Task: estimate the DFT-r2SCAN result for platinum manganese (MnPt) in Pmma (remark: not the ground state; doubtful).
Answer: magnetic moment 2.3 μB/atom

Task: estimate the LDA (VWN) result for Ta2TiB6 in P6/mmm.
Answer: density of states within about 0.2 eV of the Fermi level 0.253 states/eV per atom

Q: What does mBEEF give for Ti2SnN in R-3m?
A: The density of states within about 0.2 eV of the Fermi level is 0.724 states/eV per atom and the mean Fermi velocity is 3.803 10⁵ m/s.

Task: estimate the TASK result for IrCuK2H6 in P-3m1 (+1% biaxial strain in the (0001) plane).
Answer: calculated band gap 2.8 eV